First-principles data

When tetragonal IrPa3 (I-42m, no. 121) is calculated with DFT-r2SCAN, the net magnetic moment μ is 0.00 μB per atom.